Computed values

α-lithium oxide, (111)-oriented surface, 13.2 Å thick layer / DFT-PBEsol / surface energy 0.61 J/m²
GdZnSi (space group P-6m2), (11-20) surface, 10.2 Å film / PET-OMat-S (machine-learned potential) / surface energy 1.32 J/m²
cubic cobalt monogermanide, (001)-oriented surface, 11.6 Å thick layer / PET-OMAD-S (machine-learned potential) / surface energy 1.49 J/m²
Ge5C (space group P3m1, No. 156), (11-20)-oriented surface, 3.8 Å thick layer / DFT (LDA) (remark: doubtful: it includes the strain energy of another functional's geometry) / surface energy 0.65 J/m²
chalcopyrite copper indium sulfide (space group I-42d, No. 122), (110)-oriented surface, 3.9 Å thick layer / PBE+D4 (remark: doubtful: it includes the strain energy of another functional's geometry) / surface energy 0.57 J/m²
NbTiN2 (space group P-6m2, No. 187), (11-20)-oriented surface, 7.3 Å thick layer / DFT-r2SCAN (remark: doubtful: it includes the strain energy of another functional's geometry) / surface energy 2.79 J/m²
Sn2VSc (space group Pmn21, No. 31), (100)-oriented surface, 4.2 Å thick layer / DFT (LDA) (remark: doubtful: it includes the strain energy of another functional's geometry) / surface energy 1.21 J/m²
tetragonal Ba122 (space group I4/mmm, No. 139), (100)-oriented surface, 9.8 Å thick layer / SevenNet-l3i5 (machine-learned potential) / surface energy 0.82 J/m²
MoPt2-type Pt2V, (001)-oriented surface, 16.9 Å thick layer / PET-OMAD-S (machine-learned potential) / surface energy 2.34 J/m²
MgF2 (space group Pa-3), (001) surface, 5.0 Å film / DFT-PBE / surface energy 0.66 J/m²
K4BePAs (space group R3m), (11-20) surface, 11.3 Å film / PET-MAD-S 1.6 (machine-learned potential) / surface energy 0.35 J/m²
SnGeO4 (space group P-421m, No. 113), (100)-oriented surface, 6.9 Å thick layer / rigid-ion Morse (force field) / surface energy 2.04 J/m²